## methylated amorphous SiO2 (a model of SiOCH), with 2.8 Si-CH3 and 1.4 OH per nm², reaction Ru(tmm)(CO)3 → Ru(tmm)(CO)2* + CO (Ru(tmm)(CO)3 = tricarbonyl(trimethylenemethane)ruthenium) at a full inhibitor layer of methanesulfonic acid (bound by MeSO3H + OH* → CH3SO3* + H2O; 0.7 per nm²), 1.45 nm² cell
rev-vdW-DF2//r2SCAN+rVV10 results
remark: not checked against measurements; one patch of a glass that a learned potential made; the slab may have a lower form
apparent activation energy relative to the separated reactants: 1.43 eV
ΔE‡ (from the adsorbed state): 1.84 eV
transition-state destabilization by the inhibitor (positive if raised), inhibited minus uninhibited surface at their respective best sites: 0.22 eV
reaction energy to the adsorbed products, relative to the separated reactants: 1.26 eV
ΔE, separated reactants → separated products: 1.45 eV

## amorphous Al2O3 with 7.2×10¹⁴ OH/cm², reaction AlMe3 → AlMe2* + Me* (AlMe3 = trimethylaluminium) at a full inhibitor layer of (dimethylamino)trimethylsilane (bound by SiMe3(NMe2) + H* → SiC3H9* + C2H7N; 2.7 per nm²), less one molecule per cell,, lateral cell area: 1.11 nm²
r2SCAN+rVV10 results
remark: not checked against measurements; from a constrained structure, not a true saddle; one patch of a glass that a learned potential made; the slab has a lower form
apparent activation energy relative to the separated reactants: 0.19 eV
ΔE‡ (from the adsorbed state): 1.99 eV
transition-state destabilization by the inhibitor (positive if raised), inhibited minus uninhibited surface at their respective best sites: 1.49 eV

## bare W(110), reaction Si(OH)(OtBu)3 → Si(OH)(OtBu)2* + OtBu* (Si(OH)(OtBu)3 = tris(tert-butoxy)(hydroxy)silane), 1.13 nm² cell
rev-vdW-DF2//r2SCAN+rVV10 results
remark: r2SCAN+rVV10 missed its lab check on barriers; crowded by its periodic images
apparent activation energy relative to the separated reactants: -1.49 eV

## amorphous Si3N4 surface with 4.3 NH2 nm⁻² and 4.3 NH nm⁻², reaction Mo(CO)6 → Mo(CO)5* + CO at a full inhibitor layer of HCOOH (bound by HCOOH + NH2* → CHO2* + NH3; 4.3 per nm²), lateral cell area: 1.16 nm²
ωB97M-V//r2SCAN+rVV10 results
remark: not checked against measurements; an unconfirmed saddle; its edge-sharing tetrahedra may be unusually reactive; one patch of a glass that a learned potential made; the slab has a lower form
apparent activation energy relative to the separated reactants: 0.73 eV
ΔE‡ (from the adsorbed state): 1.35 eV
transition-state destabilization by the inhibitor (positive if raised), inhibited minus uninhibited surface at their respective best sites: 0.16 eV

## clean Ru(0001), reaction [C2F3O2]* + Ru(EtCp)2 → EtCp* + [C2F3O2]Ru(EtCp)* (Ru(EtCp)2 = bis(ethylcyclopentadienyl)ruthenium) at a full inhibitor layer of CF3COOH (bound by CF3COOH → C2O2F3* + ½ H2; 6.3 per nm²), less one molecule per cell,, lateral cell area: 1.57 nm²
optB88-vdW//r2SCAN+rVV10 results
remark: not checked against measurements; from a constrained structure, not a true saddle
apparent activation energy relative to the separated reactants: 4.72 eV
ΔE‡ (from the adsorbed state): 5.92 eV

## amorphous HfO2 with 6.7 OH per nm², reaction O-H* + HfCl4 → O-HfCl3* + HCl at a full inhibitor layer of trimethoxy(phenyl)silane (bound by SiPh(OMe)3 + H* → SiC8H11O2* + CH4O; 2.5 per nm²), less one molecule per cell,, 1.19 nm² cell
optB88-vdW//r2SCAN+rVV10 results
remark: not checked against measurements; one patch of a glass that a learned potential made; the reference layer relaxed to a lower form
apparent activation energy relative to the separated reactants: -0.73 eV
ΔE‡ (from the adsorbed state): 1.74 eV
transition-state destabilization by the inhibitor (positive if raised), inhibited minus uninhibited surface at their respective best sites: 0.76 eV
reaction energy to the adsorbed products, relative to the separated reactants: -1.74 eV
ΔE, separated reactants → separated products: -1.26 eV